Calculated properties

| crystal | symmetry | functional | result |
|---|---|---|---|
| Ta2GaC MAX phase | P63/mmc | r2SCAN | maximum ρλ over the transport axes 34.1 ×10⁻¹⁶ Ω m² |
| Cu6 Fe1 Se8 Ti1 | P-42m, tetragonal | r2SCAN | maximum ρλ over the transport axes 78.8 ×10⁻¹⁶ Ω m²; degree of spin polarization of the current 55 % |
| B2 Mn5 Si1 | I4/mcm, tetragonal | r2SCAN | maximum ρλ over the transport axes 19.7 ×10⁻¹⁶ Ω m²; degree of spin polarization of the current -9 % |
| Ir2VSi | P4/mmm | r2SCAN | maximum ρλ over the transport axes 16.9 ×10⁻¹⁶ Ω m² |
| Ga5 Ni2 Ti4 | P2/m, monoclinic | r2SCAN | maximum ρλ over the transport axes 48.7 ×10⁻¹⁶ Ω m² |
| Fe1 P1 S1 | Pmn21, orthorhombic | r2SCAN | maximum ρλ over the transport axes 150 ×10⁻¹⁶ Ω m² |
| Ni6 P5 Sc2 | I4/mmm, tetragonal | r2SCAN | maximum ρλ over the transport axes 19.0 ×10⁻¹⁶ Ω m² |
| Cu5 Pd6 Se1 | Immm, orthorhombic | r2SCAN | maximum ρλ over the transport axes 23.9 ×10⁻¹⁶ Ω m² |